Calculated properties

- MgCdBr4 in I-4: r2SCAN+U, scaled to measurement energy of Mn²⁺'s emission from r2SCAN+U 2.23 eV
- Ca2AlO3Br in P4/nmm: r2SCAN+U, scaled to measurement energy of Mn²⁺'s emission from r2SCAN+U 1.82 eV
- SrZn2O3 in Immm: r2SCAN+U, scaled to measurement energy of Mn²⁺'s emission from r2SCAN+U 1.69 eV
- CaYO(BO3) in Pnma: r2SCAN+U, scaled to measurement energy of Mn²⁺'s emission from r2SCAN+U 2.05 eV
- Ca2Ga2GeO7 in P2_1: r2SCAN+U, scaled to measurement energy of Mn²⁺'s emission from r2SCAN+U 1.88 eV
- tricalcium aluminate (Ca3Al2O6) in R-3: r2SCAN+U, scaled to measurement energy of Mn²⁺'s emission from r2SCAN+U 1.75 eV
- Mg4Se3S in R3m: r2SCAN+U, scaled to measurement energy of Mn²⁺'s emission from r2SCAN+U 2.38 eV
- Ca4ZrTi3Si4O20 in P-1: r2SCAN+U, scaled to measurement energy of Mn²⁺'s emission from r2SCAN+U 1.89 eV
- Ca4ZnO5 in I4: r2SCAN+U, scaled to measurement energy of Mn²⁺'s emission from r2SCAN+U 1.81 eV
- Na3Mg2SbO6 in C2/m: r2SCAN+U, scaled to measurement energy of Mn²⁺'s emission from r2SCAN+U 1.63 eV
- orthopyroxene magnesium metagermanate: r2SCAN+U, scaled to measurement energy of Mn²⁺'s emission from r2SCAN+U 1.83 eV
- SrCaBe4N4 in P-3m1: r2SCAN+U, scaled to measurement energy of Mn²⁺'s emission from r2SCAN+U 1.62 eV
- Ca2Ge3O8 in C2/m: r2SCAN+U, scaled to measurement energy of Mn²⁺'s emission from r2SCAN+U 2.06 eV
- MgZn2S3 in Cmc2_1: r2SCAN+U, scaled to measurement energy of Mn²⁺'s emission from r2SCAN+U 2.29 eV
- CaInI3 in Cmcm: r2SCAN+U, scaled to measurement energy of Mn²⁺'s emission from r2SCAN+U 1.92 eV
- Li2ZnSiS4 in Pmn2_1: r2SCAN+U, scaled to measurement energy of Mn²⁺'s emission from r2SCAN+U 2.51 eV
- Ag2MgSiS4 in Pc: r2SCAN+U, scaled to measurement energy of Mn²⁺'s emission from r2SCAN+U 2.15 eV
- zinc aluminate spinel: r2SCAN+U, scaled to measurement energy of Mn²⁺'s emission from r2SCAN+U 2.45 eV
- Mg2SCl2 in P-3m1: r2SCAN+U, scaled to measurement energy of Mn²⁺'s emission from r2SCAN+U 1.86 eV
- thallium calcium chloride (TlCaCl3) in Pnma: r2SCAN+U, scaled to measurement energy of Mn²⁺'s emission from r2SCAN+U 2.15 eV
- Mg2GaSbO6 in R3: r2SCAN+U, scaled to measurement energy of Mn²⁺'s emission from r2SCAN+U 1.78 eV
- Mg2CdZn2S5 in I-4m2: r2SCAN+U, scaled to measurement energy of Mn²⁺'s emission from r2SCAN+U 2.26 eV
- Sr2Ca2NF5 in Immm: r2SCAN+U, scaled to measurement energy of Mn²⁺'s emission from r2SCAN+U 1.66 eV
- Ba3MgTa2O9 in P63/mmc: r2SCAN+U, scaled to measurement energy of Mn²⁺'s emission from r2SCAN+U 1.69 eV